Simulation summary

SrIrTeO6 in #163
functional: DFT (r2SCAN)
theoretical energy band gap: 0.45 eV

DyB2C2 in P4/mbm
functional: DFT (r2SCAN)
distance between the nearest boron and carbon atoms: 1.52 Å
distance between the nearest dysprosium and carbon atoms: 2.68 Å